{"formula": "orthorhombic barium lutetium tin selenide (BaLu4Sn4Se)", "sg": "Pmmn", "xc": "r2SCAN+rVV10", "atomic volume [Å3/atom]": 27}
{"formula": "trigonal gallium aluminum sulfide (GaAlS3)", "sg": "P3c1", "xc": "r2SCAN+rVV10", "sliding energy barrier [meV Å⁻²]": 0.34}
{"formula": "orthorhombic potassium lanthanum fluoride (K2LaF5)", "sg": "Cmcm", "xc": "a learned potential, on a structure that the potential relaxed and DFT didn't", "volume after relaxation with a machine-learning interatomic potential instead of DFT [Å3/atom]": 17.82, "MLFF formation energy E_form of the MLFF-optimised structure without DFT re-optimisation [eV per atom]": -3.642, "MLIP energy above competing phases (MLIP-relaxed structure, no DFT relaxation) [meV per atom]": 104}
{"formula": "tetragonal yttrium bismuth selenide (Y5Bi4Se)", "sg": "I4/m", "xc": "r2SCAN+rVV10", "net spin moment [μ_B/atom]": 0.0}